Computed values

| formula | space group | method | result |
|---|---|---|---|
| B2 YAu | Pm-3m | DFT (r2SCAN) | unscreened Drude plasma frequency ħω_p 5.55 eV; lowest-energy plasmon 11.09 eV; plasmonic FOM (−Re ε/Im ε) at 633 nm 0.52; percentage of solar radiation absorbed by an opaque slab 38 %; visible transmittance T_vis at a film thickness of 10 nm 53 %; avg. Im ε_inter for λ from 800 to 2500 nm 27 |
| Sc4Ir5Ga | P4/mmm | DFT (r2SCAN) | unscreened Drude plasma frequency ħω_p 2.61 eV; smallest eigenvalue of the unscreened plasma frequency tensor 0.99 eV; lowest-energy plasmon 13.31 eV; plasmonic FOM (−Re ε/Im ε) at 633 nm 0.18; percentage of solar radiation absorbed by an opaque slab 41 %; visible transmittance T_vis at a film thickness of 10 nm 31 % |
| MgRh4Zn2Ga | P4/mmm | DFT (r2SCAN) | unscreened Drude plasma frequency ħω_p 6.37 eV; smallest eigenvalue of the unscreened plasma frequency tensor 6.21 eV; lowest-energy plasmon 16.00 eV; plasmonic FOM (−Re ε/Im ε) at 633 nm 0.04; percentage of solar radiation absorbed by an opaque slab 38 %; visible transmittance T_vis at a film thickness of 10 nm 30 % |
| Hf3ZrCo | Cmmm | DFT (r2SCAN) | unscreened Drude plasma frequency ħω_p 3.36 eV; smallest eigenvalue of the unscreened plasma frequency tensor 2.21 eV; lowest-energy plasmon 17.06 eV; percentage of solar radiation absorbed by an opaque slab 41 %; visible transmittance T_vis at a film thickness of 10 nm 21 %; energy width ΔE of the hyperbolic window 0.00 eV |
| Ca5ScMg6 | Immm | DFT (r2SCAN) | unscreened Drude plasma frequency ħω_p 4.22 eV; smallest eigenvalue of the unscreened plasma frequency tensor 4.04 eV; lowest-energy plasmon 10.02 eV; plasmonic FOM (−Re ε/Im ε) at 633 nm 0.72; percentage of solar radiation absorbed by an opaque slab 33 %; visible transmittance T_vis at a film thickness of 10 nm 42 % |
| MgNi4B | P6/mmm | DFT (r2SCAN) | unscreened Drude plasma frequency ħω_p 3.89 eV; smallest eigenvalue of the unscreened plasma frequency tensor 3.64 eV; lowest-energy plasmon 12.93 eV; plasmonic FOM (−Re ε/Im ε) at 633 nm 0.42; percentage of solar radiation absorbed by an opaque slab 36 %; visible transmittance T_vis at a film thickness of 10 nm 27 % |
| full-Heusler Fe2VGa | - | DFT (r2SCAN) | unscreened Drude plasma frequency ħω_p 3.23 eV; lowest-energy plasmon 17.28 eV; percentage of solar radiation absorbed by an opaque slab 42 %; visible transmittance T_vis at a film thickness of 10 nm 17 %; avg. Im ε_inter for λ from 800 to 2500 nm 37 |
| Sc5Pd2Al4 | Pbam | DFT (r2SCAN) | unscreened Drude plasma frequency ħω_p 2.91 eV; smallest eigenvalue of the unscreened plasma frequency tensor 1.63 eV; lowest-energy plasmon 13.33 eV; plasmonic FOM (−Re ε/Im ε) at 633 nm 0.03; percentage of solar radiation absorbed by an opaque slab 42 %; visible transmittance T_vis at a film thickness of 10 nm 22 % |
| V3CP | Cmcm | DFT (r2SCAN) | unscreened Drude plasma frequency ħω_p 3.69 eV; smallest eigenvalue of the unscreened plasma frequency tensor 2.83 eV; plasmonic FOM (−Re ε/Im ε) at 633 nm 0.11; percentage of solar radiation absorbed by an opaque slab 40 %; visible transmittance T_vis at a film thickness of 10 nm 22 %; avg. Im ε_inter for λ from 800 to 2500 nm 47 |
| LaRhGe2 | Cmcm | DFT (r2SCAN) | unscreened Drude plasma frequency ħω_p 4.61 eV; smallest eigenvalue of the unscreened plasma frequency tensor 2.57 eV; percentage of solar radiation absorbed by an opaque slab 46 %; visible transmittance T_vis at a film thickness of 10 nm 33 %; avg. Im ε_inter for λ from 800 to 2500 nm 23 |
| V2MoRu | Fm-3m | DFT (r2SCAN) | unscreened Drude plasma frequency ħω_p 3.94 eV; lowest-energy plasmon 11.12 eV; percentage of solar radiation absorbed by an opaque slab 33 %; visible transmittance T_vis at a film thickness of 10 nm 10 %; avg. Im ε_inter for λ from 800 to 2500 nm 85 |
| La4Ru2Ag5 | P2/m | DFT (r2SCAN) | unscreened Drude plasma frequency ħω_p 2.66 eV; smallest eigenvalue of the unscreened plasma frequency tensor 2.35 eV; lowest-energy plasmon 11.25 eV; plasmonic FOM (−Re ε/Im ε) at 633 nm 0.09; percentage of solar radiation absorbed by an opaque slab 42 %; visible transmittance T_vis at a film thickness of 10 nm 24 % |